We ran DD-PBE0 on HSE06 geometries on Au_Ga in cubic gallium arsenide (charge +1, spin 3/2, about C3v symmetry, nucleus: As with 3 Ga at 2.45 to 2.46 Å and 1 Au at 2.52 Å, 2.52 Å from the atom with the most spin, mean of 3 alike) (remark: the ground state is unsure; the isotropic part lacks core polarization) and found that its isotropic ⁷⁵As hyperfine coupling a is 13.3 MHz and its axial ⁷⁵As hyperfine coupling b (A∥ = a + 2b) is 22.0 MHz.